Hf2Pd (Fd-3m), DFT-r2SCAN optimised crystal structure
functional: PBEsol + Boltzmann transport with a constant mean free path
remark: the same calculation in r2SCAN missed its lab check; it has a gap, or nearly one, in some functional, so may be no metal
weak-field ordinary Hall coefficient at 295 K: 5.41 ×10⁻¹⁰ m³/C

BaMg2 (P63/mmc), r2SCAN structure
functional: r2SCAN + SOC + Boltzmann transport with a constant mean free path
remark: the same calculation in r2SCAN missed its lab check; so anisotropic that a polycrystal's value can lie far from the mean
low-field ordinary Hall constant at 295 K for a field applied along the a direction (positive if hole-like): 6.30 ×10⁻¹⁰ m³/C
normal Hall coefficient at 295 K in a weak magnetic field parallel to c (negative for n-type conduction): 7.54 ×10⁻¹⁰ m³/C
direction-averaged ordinary low-field Hall coefficient RH at 295 K (negative for electrons): 6.71 ×10⁻¹⁰ m³/C

LuNiP (P63/mmc), DFT-r2SCAN optimised crystal structure
functional: LAK + Boltzmann transport with a constant mean free path
remark: the same calculation in r2SCAN missed its lab check
low-field ordinary Hall constant at 295 K for a field applied along the a direction (positive if hole-like): -2.19 ×10⁻¹⁰ m³/C
normal Hall coefficient at 295 K in a weak magnetic field parallel to c (negative for n-type conduction): 8.45 ×10⁻¹⁰ m³/C
direction-averaged ordinary low-field Hall coefficient RH at 295 K (negative for electrons): 1.35 ×10⁻¹⁰ m³/C

Heusler Ni2CuSb, DFT-r2SCAN optimised crystal structure
functional: r2SCAN + SOC + Boltzmann transport with a constant relaxation time
remark: the same calculation in r2SCAN missed its lab check on Hall coefficients for a constant mean free path; the lattice has imaginary phonons at 295 K in one or more functionals
weak-field ordinary Hall coefficient at 295 K: 0.388 ×10⁻¹⁰ m³/C

Hf3AlN (Cmcm), crystal structure from r2SCAN, cell edges a, c, b in order of increasing length
functional: r2SCAN + Boltzmann transport with a constant mean free path
remark: this method missed its lab check; so anisotropic that a polycrystal's value can lie far from the mean
low-field ordinary Hall constant at 295 K for a field applied along the a direction (positive if hole-like): 14.6 ×10⁻¹⁰ m³/C
low-field Hall coefficient R0 for H ∥ b at T = 295 K: 0.964 ×10⁻¹⁰ m³/C
normal Hall coefficient at 295 K in a weak magnetic field parallel to c (negative for n-type conduction): -1.91 ×10⁻¹⁰ m³/C
direction-averaged ordinary low-field Hall coefficient RH at 295 K (negative for electrons): 4.53 ×10⁻¹⁰ m³/C

NbIr (Pmma), r2SCAN-relaxed structure, b < c < a
functional: r2SCAN + Boltzmann transport with a constant mean free path
remark: this method missed its lab check
low-field ordinary Hall constant at 295 K for a field applied along the a direction (positive if hole-like): 0.064 ×10⁻¹⁰ m³/C
low-field Hall coefficient R0 for H ∥ b at T = 295 K: 1.45 ×10⁻¹⁰ m³/C
normal Hall coefficient at 295 K in a weak magnetic field parallel to c (negative for n-type conduction): 0.972 ×10⁻¹⁰ m³/C
direction-averaged ordinary low-field Hall coefficient RH at 295 K (negative for electrons): 0.828 ×10⁻¹⁰ m³/C

anti-CdI2-type Ag2F, DFT-r2SCAN optimised crystal structure
functional: r2SCAN + SOC + Boltzmann transport with a constant mean free path
remark: the same calculation in r2SCAN missed its lab check; so anisotropic that a polycrystal's value can lie far from the mean
low-field ordinary Hall constant at 295 K for a field applied along the a direction (positive if hole-like): -1.58 ×10⁻¹⁰ m³/C
normal Hall coefficient at 295 K in a weak magnetic field parallel to c (negative for n-type conduction): -2.72 ×10⁻¹⁰ m³/C
direction-averaged ordinary low-field Hall coefficient RH at 295 K (negative for electrons): -1.96 ×10⁻¹⁰ m³/C

Hf3Ni7 (P-1), crystal structure from r²SCAN, cell edges a, b, c in order of increasing length
functional: HSE06 + Boltzmann transport with a constant mean free path
remark: the same calculation in r2SCAN missed its lab check
direction-averaged ordinary low-field Hall coefficient RH at 295 K (negative for electrons): 1.13 ×10⁻¹⁰ m³/C

CsCl-type LiHg (Pm-3m), r2SCAN structure
functional: r2SCAN + Boltzmann transport with a constant mean free path
remark: this method missed its lab check
weak-field ordinary Hall coefficient at 295 K: -0.641 ×10⁻¹⁰ m³/C

LuPd2Si2 (I4/mmm), r2SCAN structure
functional: PBEsol + Boltzmann transport with a constant mean free path
remark: the same calculation in r2SCAN missed its lab check
low-field ordinary Hall constant at 295 K for a field applied along the a direction (positive if hole-like): 1.45 ×10⁻¹⁰ m³/C
normal Hall coefficient at 295 K in a weak magnetic field parallel to c (negative for n-type conduction): -0.853 ×10⁻¹⁰ m³/C
direction-averaged ordinary low-field Hall coefficient RH at 295 K (negative for electrons): 0.681 ×10⁻¹⁰ m³/C

LaRh6Ge4 (P-6m2), DFT-r2SCAN optimised crystal structure
functional: r2SCAN + Boltzmann transport with a constant relaxation time
remark: this method missed its lab check on Hall coefficients for a constant mean free path
low-field ordinary Hall constant at 295 K for a field applied along the a direction (positive if hole-like): 3.86 ×10⁻¹⁰ m³/C
normal Hall coefficient at 295 K in a weak magnetic field parallel to c (negative for n-type conduction): -12.6 ×10⁻¹⁰ m³/C
direction-averaged ordinary low-field Hall coefficient RH at 295 K (negative for electrons): -1.64 ×10⁻¹⁰ m³/C

Ti2Cu (I4/mmm), DFT-r2SCAN optimised crystal structure
functional: r2SCAN + Boltzmann transport with a constant relaxation time
remark: this method missed its lab check on Hall coefficients for a constant mean free path
low-field ordinary Hall constant at 295 K for a field applied along the a direction (positive if hole-like): 6.85 ×10⁻¹⁰ m³/C
normal Hall coefficient at 295 K in a weak magnetic field parallel to c (negative for n-type conduction): 0.811 ×10⁻¹⁰ m³/C
direction-averaged ordinary low-field Hall coefficient RH at 295 K (negative for electrons): 4.83 ×10⁻¹⁰ m³/C

1T'-TaTe2 (C2/m), r2SCAN structure, axes b < c < a
functional: r2SCAN + SOC + Boltzmann transport with a constant mean free path
remark: the same calculation in r2SCAN missed its lab check; without dispersion, so weakly bound layers or chains may lie too far apart; so anisotropic that a polycrystal's value can lie far from the mean
direction-averaged ordinary low-field Hall coefficient RH at 295 K (negative for electrons): 0.205 ×10⁻¹⁰ m³/C

CaGa (Cmcm), crystal structure from r2SCAN, cell edges a, c, b in order of increasing length
functional: LAK + Boltzmann transport with a constant relaxation time
remark: the same calculation in r2SCAN missed its lab check on Hall coefficients for a constant mean free path; the lattice has imaginary phonons at 295 K in one or more functionals; so anisotropic that a polycrystal's value can lie far from the mean
low-field ordinary Hall constant at 295 K for a field applied along the a direction (positive if hole-like): 7.60 ×10⁻¹⁰ m³/C
low-field Hall coefficient R0 for H ∥ b at T = 295 K: -1.72 ×10⁻¹⁰ m³/C
normal Hall coefficient at 295 K in a weak magnetic field parallel to c (negative for n-type conduction): -0.088 ×10⁻¹⁰ m³/C
direction-averaged ordinary low-field Hall coefficient RH at 295 K (negative for electrons): 1.93 ×10⁻¹⁰ m³/C

Ti2ReB2 (P4/mbm), r2SCAN structure
functional: HSE06 + Boltzmann transport with a constant relaxation time
remark: the same calculation in r2SCAN missed its lab check on Hall coefficients for a constant mean free path; a component's sign depends on the scattering that is assumed; so anisotropic that a polycrystal's value can lie far from the mean
low-field ordinary Hall constant at 295 K for a field applied along the a direction (positive if hole-like): 0.584 ×10⁻¹⁰ m³/C
normal Hall coefficient at 295 K in a weak magnetic field parallel to c (negative for n-type conduction): 2.86 ×10⁻¹⁰ m³/C
direction-averaged ordinary low-field Hall coefficient RH at 295 K (negative for electrons): 1.34 ×10⁻¹⁰ m³/C

kingstonite (Rh3S4), r2SCAN cell and atomic positions, with b > a > c
functional: r2SCAN + SOC + Boltzmann transport with a constant mean free path
remark: the same calculation in r2SCAN missed its lab check; the mean Hall coefficient's sign depends on the scattering that is assumed
direction-averaged ordinary low-field Hall coefficient RH at 295 K (negative for electrons): 11.3 ×10⁻¹⁰ m³/C

HfPtGa (P-62c), DFT-r2SCAN optimised crystal structure
functional: LAK + Boltzmann transport with a constant mean free path
remark: the same calculation in r2SCAN missed its lab check; a component's sign depends on the scattering that is assumed; so anisotropic that a polycrystal's value can lie far from the mean
low-field ordinary Hall constant at 295 K for a field applied along the a direction (positive if hole-like): -2.40 ×10⁻¹⁰ m³/C
normal Hall coefficient at 295 K in a weak magnetic field parallel to c (negative for n-type conduction): -8.38 ×10⁻¹⁰ m³/C
direction-averaged ordinary low-field Hall coefficient RH at 295 K (negative for electrons): -4.39 ×10⁻¹⁰ m³/C

LaMo6S8 (R-3), DFT-r2SCAN optimised crystal structure
functional: PBEsol + Boltzmann transport with a constant relaxation time
remark: the same calculation in r2SCAN missed its lab check on Hall coefficients for a constant mean free path; so anisotropic that a polycrystal's value can lie far from the mean
low-field ordinary Hall constant at 295 K for a field applied along the a direction (positive if hole-like): 9.67 ×10⁻¹⁰ m³/C
normal Hall coefficient at 295 K in a weak magnetic field parallel to c (negative for n-type conduction): 53.0 ×10⁻¹⁰ m³/C
direction-averaged ordinary low-field Hall coefficient RH at 295 K (negative for electrons): 24.1 ×10⁻¹⁰ m³/C

Mg2Au (Pnma), r2SCAN structure, axes b < a < c
functional: r2SCAN + SOC + Boltzmann transport with a constant mean free path
remark: the same calculation in r2SCAN missed its lab check; a component's sign depends on the scattering that is assumed
low-field ordinary Hall constant at 295 K for a field applied along the a direction (positive if hole-like): 0.756 ×10⁻¹⁰ m³/C
low-field Hall coefficient R0 for H ∥ b at T = 295 K: -0.004 ×10⁻¹⁰ m³/C
normal Hall coefficient at 295 K in a weak magnetic field parallel to c (negative for n-type conduction): 1.61 ×10⁻¹⁰ m³/C
direction-averaged ordinary low-field Hall coefficient RH at 295 K (negative for electrons): 0.788 ×10⁻¹⁰ m³/C

ScNiSn (Pnma), r2SCAN cell and atomic positions, with c > a > b
functional: PBEsol + Boltzmann transport with a constant mean free path
remark: the same calculation in r2SCAN missed its lab check; so anisotropic that a polycrystal's value can lie far from the mean
low-field ordinary Hall constant at 295 K for a field applied along the a direction (positive if hole-like): 5.35 ×10⁻¹⁰ m³/C
low-field Hall coefficient R0 for H ∥ b at T = 295 K: 1.51 ×10⁻¹⁰ m³/C
normal Hall coefficient at 295 K in a weak magnetic field parallel to c (negative for n-type conduction): 3.26 ×10⁻¹⁰ m³/C
direction-averaged ordinary low-field Hall coefficient RH at 295 K (negative for electrons): 3.37 ×10⁻¹⁰ m³/C

TaNiB2 (Pnma), r2SCAN cell and atomic positions, with c > a > b
functional: PBEsol + Boltzmann transport with a constant mean free path
remark: the same calculation in r2SCAN missed its lab check; a component's sign depends on the scattering that is assumed; so anisotropic that a polycrystal's value can lie far from the mean
low-field ordinary Hall constant at 295 K for a field applied along the a direction (positive if hole-like): -3.71 ×10⁻¹⁰ m³/C
low-field Hall coefficient R0 for H ∥ b at T = 295 K: 8.30 ×10⁻¹⁰ m³/C
normal Hall coefficient at 295 K in a weak magnetic field parallel to c (negative for n-type conduction): 0.865 ×10⁻¹⁰ m³/C
direction-averaged ordinary low-field Hall coefficient RH at 295 K (negative for electrons): 1.82 ×10⁻¹⁰ m³/C

fluorite-type CoSi2 (Fm-3m), DFT-r2SCAN optimised crystal structure
functional: PBEsol + Boltzmann transport with a constant mean free path
remark: the same calculation in r2SCAN missed its lab check
weak-field ordinary Hall coefficient at 295 K: 2.21 ×10⁻¹⁰ m³/C

PbTa3S6 (P63/mcm), r2SCAN structure
functional: PBEsol + Boltzmann transport with a constant relaxation time
remark: the same calculation in r2SCAN missed its lab check on Hall coefficients for a constant mean free path; so anisotropic that a polycrystal's value can lie far from the mean
low-field ordinary Hall constant at 295 K for a field applied along the a direction (positive if hole-like): 6.84 ×10⁻¹⁰ m³/C
normal Hall coefficient at 295 K in a weak magnetic field parallel to c (negative for n-type conduction): 14.9 ×10⁻¹⁰ m³/C
direction-averaged ordinary low-field Hall coefficient RH at 295 K (negative for electrons): 9.54 ×10⁻¹⁰ m³/C

CaAu2Si2 (I4/mmm), DFT-r2SCAN optimised crystal structure
functional: r2SCAN + Boltzmann transport with a constant relaxation time
remark: this method missed its lab check on Hall coefficients for a constant mean free path
low-field ordinary Hall constant at 295 K for a field applied along the a direction (positive if hole-like): -0.272 ×10⁻¹⁰ m³/C
normal Hall coefficient at 295 K in a weak magnetic field parallel to c (negative for n-type conduction): -0.138 ×10⁻¹⁰ m³/C
direction-averaged ordinary low-field Hall coefficient RH at 295 K (negative for electrons): -0.227 ×10⁻¹⁰ m³/C